Q: What does r2SCAN+rVV10 give for Ti₃PtS₄Te₄ [P2/m, No. 10]?
A: The density of states within about 0.4 eV of the Fermi energy is 0.422 states/eV per atom.

Task: estimate the r2SCAN result for Pd₃Ni₃GeSi₅ [P4mm, No. 99].
Answer: density of states within about 0.4 eV of the Fermi energy 0.279 states/eV per atom